At the optB86b-vdW on r2SCAN geometries level, Co in solid solution in titanium monosilicide (space group Pnma, #62) (rich limits set by the pure elements or spontaneous vacancies, ignoring other compounds) (remark: the same calculation in r2SCAN missed its lab check) shows a Q (V_Ti mechanism, equilibrium, Ti-rich, from the most stable site) of 8.75 eV, an activation energy for Si-vacancy-mediated diffusion at equilibrium under Ti-rich conditions, referenced to the most stable site of 3.63 eV, an activation energy for Ti-vacancy-mediated diffusion at equilibrium under Si-rich conditions, referenced to the most stable site of 4.44 eV and a Q (V_Si mechanism, equilibrium, Si-rich, from the most stable site) of 5.51 eV.